Crystal	Space group	Case	Method	Result
Ir₃Pt₂CoFe₂	Pmm2, #25	-3% biaxial strain in the (010) plane, other dimensions held	PBEsol	mean NN distance 2.535 Å; minimum first-shell coordination distance d_min of Fe 2.508 Å; maximum first-shell bond length around iron 2.688 Å
ordered Ba₀.₅Ca₀.₅MgZn	Amm2, #38	+2% biaxial strain in the (100) plane, other dimensions held	PBE	mean NN distance 3.090 Å; minimum first-shell coordination distance d_min of Mg 2.904 Å; maximum first-shell bond length around magnesium 3.689 Å
CaCuV4O12	P-1	+1.5% biaxial strain in the (001) plane, other dimensions held	PBE	mean NN distance 1.767 Å; minimum first-shell coordination distance d_min of O 1.635 Å; maximum first-shell bond length around oxygen 2.332 Å
ordered GeS₀.₂₅Se₀.₇₅	Pm, #6	+1% uniaxial strain along [001], other dimensions held	rev-vdW-DF2	mean NN distance 2.545 Å; minimum first-shell coordination distance d_min of Se 2.587 Å; maximum first-shell bond length around selenium 2.603 Å
ordered Ta₂.₅Nb₂.₅Ge₃	Cm, #8	+3.6% shear strain between [010] and [100]	PBEsol	mean NN distance 2.614 Å; minimum first-shell coordination distance d_min of Ge 2.542 Å; maximum first-shell bond length around germanium 2.994 Å
ordered Mg₀.₅Zn₀.₅SiN₂	Pc, #7	+5.4% shear strain between [010] and [001]	PBE	mean NN distance 1.831 Å; minimum first-shell coordination distance d_min of Mg 2.065 Å; maximum first-shell bond length around magnesium 2.132 Å
Sr2ScNbO6	Pmm2	on the lattice of Ba2ScNbO6	PBEsol	mean NN distance 2.106 Å; Sr-site bond length averaged over the 12 nearest neighbours 2.922 Å
PbCdSe2	P-6m2	on the lattice of PbZnSe2	r2SCAN+rVV10	mean NN distance 2.649 Å; Cd-site bond length averaged over the 3 nearest neighbours 2.526 Å
MoRe₃O₁₂	P4/mmm, #123	on the lattice of W3MoO12	r2SCAN	mean NN distance 1.891 Å; Re-site bond length averaged over the 6 nearest neighbours 1.897 Å
ZnGeN₂	R3m, #160	on the lattice of ZnSiN2	PBEsol	mean NN distance 1.825 Å; avg. 1NN shell distance (Ge site) 1.745 Å
SnCdO₂	P4mm, #99	on the lattice of ZnSnO2	PBE+D3(BJ)	mean NN distance 2.199 Å; Cd-site bond length averaged over the 4 nearest neighbours 2.243 Å
ordered WTe₀.₇₅S₁.₂₅	-	atomically thin sheet, +1.5% biaxial strain in its plane	PBEsol	mean NN distance 2.495 Å; distance between the outermost atomic planes 3.457 Å; minimum first-shell coordination distance d_min of W 2.374 Å; maximum first-shell bond length around tungsten 2.831 Å
PtBaGe	P2₁3, #198	on the lattice of BaPtSi	PBE	mean NN distance 2.696 Å; Ge-site bond length averaged over the 3 nearest neighbours 2.426 Å
ordered W₀.₂₅Mo₀.₇₅Se₂	Pmm2, #25	+1.2% shear strain between [100] and [010]	PBE+D3(BJ)	mean NN distance 2.526 Å; minimum first-shell coordination distance d_min of W 2.527 Å; maximum first-shell bond length around tungsten 2.533 Å
TaNb₂VC₄	R3m, #160	+1.5% uniaxial strain along [0001], other dimensions held	PBE	mean NN distance 2.202 Å; minimum first-shell coordination distance d_min of V 2.146 Å; maximum first-shell bond length around vanadium 2.166 Å
ordered Mg₀.₅Hg₀.₅S	R3m, #160	-3.6% biaxial strain in the (0001) plane, other dimensions held	PBEsol	mean NN distance 2.413 Å; minimum first-shell coordination distance d_min of S 2.391 Å; maximum first-shell bond length around sulfur 2.487 Å